Simulation summary

r²SCAN+U predicts that β-NaVO3 [Pnma] has a net magnetization of 0.00 Bohr magnetons per atom.
DFT (r2SCAN) gives YTiGe [I4/mmm] a net magnetization of 0.61 Bohr magnetons per atom.
r²SCAN+U gives PbCrO₄ [I4₁/a] a net magnetization of 0.00 Bohr magnetons per atom.
optB86b-vdW predicts that InNbF₈ [P1̄] has a net magnetization of 0.00 Bohr magnetons per atom.
r²SCAN+rVV10 gives Rb₂LiAlAs₂ [Ibam] a net magnetization of 0.00 Bohr magnetons per atom.
optB86b-vdW predicts that In₂TeS [R3m] has a net magnetization of 0.00 Bohr magnetons per atom.
DFT (r2SCAN) predicts that Li₄MgZn₂S₅ [P4̄m2] has a net magnetization of 0.00 Bohr magnetons per atom.
DFT (r2SCAN) predicts that Ru₂IrPt₂Au₂ [I4/mmm] has a net magnetization of 0.00 Bohr magnetons per atom.
DFT (r2SCAN) gives Ti9Cd2Tl2Al2C5 [R3m] a net magnetization of 0.00 Bohr magnetons per atom.
DFT (r2SCAN) predicts that Bi₂O₃ [Pbcn] has a net magnetization of 0.00 Bohr magnetons per atom.
DFT (r2SCAN) predicts that ZrSiO [Cmcm] has a net magnetization of 0.00 Bohr magnetons per atom.
DFT (r2SCAN) predicts that monoclinic LaTaO₄ has a net magnetization of 0.00 Bohr magnetons per atom.
r²SCAN+rVV10 gives Cs₆Pb₅InBr₁₈ [P1̄] a net magnetization of 0.00 Bohr magnetons per atom.
DFT (r2SCAN) gives Ti₃Pt₂C₂ [P2/m] a net magnetization of 0.00 Bohr magnetons per atom.
DFT (r2SCAN) gives LiMgMo₂N₄ [P3̄m1] a net magnetization of 0.00 Bohr magnetons per atom.
DFT (r2SCAN) predicts that NaSc₃₀Se₄₅ [C2/m] has a net magnetization of 0.00 Bohr magnetons per atom.